According to r2SCAN, LaPd₅In₂ (Immm, No. 71) has a per-atom electron population of the occupied In(5s) states of 1.2, an occupied In 5s band center relative to the Fermi level of -5.67 eV, a per-atom electron population of the occupied In(5p) states of 1.8 and an occupied In 5p band center relative to the Fermi level of -3.00 eV.
According to r2SCAN+rVV10, Si₂Te (Cmcm, No. 63) has a per-atom electron population of the occupied Si(3p) states of 2.7, a per-atom electron population of the occupied Te(5s) states of 1.8, an occupied Te 5s band center relative to the Fermi level of -11.71 eV, a per-atom electron population of the occupied Te(5p) states of 4.2 and an occupied Te 5p band center relative to the Fermi level of -3.29 eV.
At the r2SCAN level, AgInSn₂ (R3m, No. 160) shows a per-atom electron population of the occupied Sn(5s) states of 1.6, an occupied Sn 5s band center relative to the Fermi level of -6.88 eV, a per-atom electron population of the occupied Sn(5p) states of 2.6 and an occupied Sn 5p band center relative to the Fermi level of -2.92 eV.
At the r2SCAN level, CsEuW₂O₈ (C2/c, No. 15) shows a per-atom electron population of the occupied W(5d) states of 3.1, a normalized first moment of the occupied W 5d projected density of states about the VBM of -3.79 eV, a per-atom electron population of the occupied O(2p) states of 4.8 and a normalized first moment of the occupied O 2p projected density of states about the VBM of -2.10 eV.
At the r2SCAN level, La₂ZnSnO₆ (R-3, No. 148) shows a per-atom electron population of the occupied La(5d) states of 1.2, a normalized first moment of the occupied La 5d projected density of states about the VBM of -2.56 eV, a per-atom electron population of the occupied La(4f) states of 0.2, a normalized first moment of the occupied La 4f projected density of states about the VBM of -1.79 eV, a per-atom electron population of the occupied Zn(3d) states of 9.9 and a normalized first moment of the occupied Zn 3d projected density of states about the VBM of -4.13 eV.
According to r2SCAN, IrZn₆ (Cmmm, No. 65) has a per-atom electron population of the occupied Ir(5d) states of 8.6, an occupied Ir 5d band center relative to the Fermi level of -2.80 eV, a per-atom electron population of the occupied Zn(3d) states of 10 and an occupied Zn 3d band center relative to the Fermi level of -7.59 eV.
According to r2SCAN, La4Sn (Imma) has a per-atom electron population of the occupied La(5d) states of 2.3, an occupied La 5d band center relative to the Fermi level of -1.18 eV, a per-atom electron population of the occupied La(4f) states of 0.1, an occupied La 4f band center relative to the Fermi level of -0.83 eV, a per-atom electron population of the occupied Sn(5s) states of 1.3 and an occupied Sn 5s band center relative to the Fermi level of -7.17 eV.
At the r2SCAN level, Au₃InSn (P2₁/m, No. 11) shows a per-atom electron population of the occupied Au(5d) states of 9.7, an occupied Au 5d band center relative to the Fermi level of -4.66 eV, a per-atom electron population of the occupied In(5s) states of 1.4, an occupied In 5s band center relative to the Fermi level of -5.36 eV, a per-atom electron population of the occupied In(5p) states of 2.1 and an occupied In 5p band center relative to the Fermi level of -3.77 eV.
At the r2SCAN+rVV10 level, Ba2BiMgSe5 (Cmc21) shows a per-atom electron population of the occupied Ba(5p) states of 6.0, an occupied Ba 5p band center relative to the Fermi level of -12.04 eV, a per-atom electron population of the occupied Bi(6s) states of 1.9, an occupied Bi 6s band center relative to the Fermi level of -10.32 eV, a per-atom electron population of the occupied Bi(6p) states of 2.4 and a per-atom electron population of the occupied Se(4p) states of 5.0.
At the r2SCAN level, Pt₈Cu₂Sb (C2/m, No. 12) shows a per-atom electron population of the occupied Pt(5d) states of 9.0, an occupied Pt 5d band center relative to the Fermi level of -3.34 eV, a per-atom electron population of the occupied Cu(3d) states of 9.7, an occupied Cu 3d band center relative to the Fermi level of -2.34 eV, a per-atom electron population of the occupied Sb(5s) states of 1.6 and an occupied Sb 5s band center relative to the Fermi level of -10.85 eV.
At the r2SCAN+U level, SrV₇O₁₂ (C2/m, No. 12) shows a per-atom electron population of the occupied V(3d) states of 3.1, an occupied V 3d band center relative to the Fermi level of -2.97 eV, a per-atom electron population of the occupied O(2p) states of 5.0 and an occupied O 2p band center relative to the Fermi level of -4.65 eV.
At the r2SCAN level, Nb12Sn3As (Pmmm) shows a per-atom electron population of the occupied Nb(4d) states of 4.3, an occupied Nb 4d band center relative to the Fermi level of -1.80 eV, a per-atom electron population of the occupied Sn(5s) states of 1.2, an occupied Sn 5s band center relative to the Fermi level of -8.34 eV, a per-atom electron population of the occupied Sn(5p) states of 2.8 and an occupied Sn 5p band center relative to the Fermi level of -3.15 eV.
At the r2SCAN+rVV10 level, BaAgInP₂ (C2/m, No. 12) shows a per-atom electron population of the occupied In(5p) states of 1.9, a per-atom electron population of the occupied P(3p) states of 4.3 and a normalized first moment of the occupied P 3p projected density of states about the VBM of -2.75 eV.
At the r2SCAN+U level, BaCo(PO4)F (P212121) shows a per-atom electron population of the occupied Ba(5p) states of 6.0, a normalized first moment of the occupied Ba 5p projected density of states about the VBM of -10.77 eV, a per-atom electron population of the occupied Co(3d) states of 7.2, a normalized first moment of the occupied Co 3d projected density of states about the VBM of -2.44 eV, a per-atom electron population of the occupied P(3p) states of 1.1 and a normalized first moment of the occupied P 3p projected density of states about the VBM of -5.55 eV.
According to r2SCAN+rVV10, CrRhTe₄ (P2/m, No. 10) has a per-atom electron population of the occupied Te(5p) states of 4.2 and an occupied Te 5p band center relative to the Fermi level of -2.93 eV.
At the r2SCAN level, ScZr₅N₆ (C2/m, No. 12) shows a per-atom electron population of the occupied Sc(3d) states of 1.5, an occupied Sc 3d band center relative to the Fermi level of -4.27 eV, a per-atom electron population of the occupied Zr(4d) states of 2.4, an occupied Zr 4d band center relative to the Fermi level of -4.27 eV, a per-atom electron population of the occupied N(2p) states of 4.2 and an occupied N 2p band center relative to the Fermi level of -5.14 eV.
According to r2SCAN+U, Zr9VO20 (P1) has a per-atom electron population of the occupied Zr(4d) states of 1.7, a normalized first moment of the occupied Zr 4d projected density of states about the VBM of -4.16 eV, a per-atom electron population of the occupied V(3d) states of 2.9, a normalized first moment of the occupied V 3d projected density of states about the VBM of -3.25 eV, a per-atom electron population of the occupied O(2p) states of 4.9 and a normalized first moment of the occupied O 2p projected density of states about the VBM of -3.22 eV.
At the r2SCAN level, Na3As (P63cm) shows a per-atom electron population of the occupied As(4s) states of 1.8, a normalized first moment of the occupied As 4s projected density of states about the VBM of -9.01 eV, a per-atom electron population of the occupied As(4p) states of 4.8 and a normalized first moment of the occupied As 4p projected density of states about the VBM of -0.85 eV.
At the r2SCAN level, KCrO₃Cl (Péligot's salt) (P2₁/c, No. 14) shows a per-atom electron population of the occupied O(2p) states of 4.6 and a normalized first moment of the occupied O 2p projected density of states about the VBM of -1.85 eV.
At the r2SCAN+U level, Ca2FeAl2Si4BO16 (P-1) shows a per-atom electron population of the occupied B(2p) states of 1.0, a normalized first moment of the occupied B 2p projected density of states about the VBM of -6.83 eV, a per-atom electron population of the occupied O(2p) states of 5.2 and a normalized first moment of the occupied O 2p projected density of states about the VBM of -3.79 eV.
At the r2SCAN level, La3YIn2 (Pmc21) shows a per-atom electron population of the occupied In(5s) states of 1.2, an occupied In 5s band center relative to the Fermi level of -5.34 eV, a per-atom electron population of the occupied In(5p) states of 2.2 and an occupied In 5p band center relative to the Fermi level of -1.35 eV.
At the r2SCAN level, Al₉Si₂O₁₆(BO₃) (Cm, No. 8) shows a per-atom electron population of the occupied Al(3p) states of 0.7, a normalized first moment of the occupied Al 3p projected density of states about the VBM of -3.91 eV, a per-atom electron population of the occupied Si(3p) states of 0.9, a normalized first moment of the occupied Si 3p projected density of states about the VBM of -4.59 eV, a per-atom electron population of the occupied B(2p) states of 1.0 and a normalized first moment of the occupied B 2p projected density of states about the VBM of -4.96 eV.
At the r2SCAN level, Rh₂SiAs (Pmn2₁, No. 31) shows a per-atom electron population of the occupied As(4p) states of 3.3 and an occupied As 4p band center relative to the Fermi level of -4.83 eV.
According to r2SCAN, La₂Pd₄Sb₃As (P-4m2, No. 115) has a per-atom electron population of the occupied La(5d) states of 2.1, an occupied La 5d band center relative to the Fermi level of -2.53 eV, a per-atom electron population of the occupied La(4f) states of 0.2, an occupied La 4f band center relative to the Fermi level of -1.77 eV, a per-atom electron population of the occupied Pd(4d) states of 9.3 and an occupied Pd 4d band center relative to the Fermi level of -3.54 eV.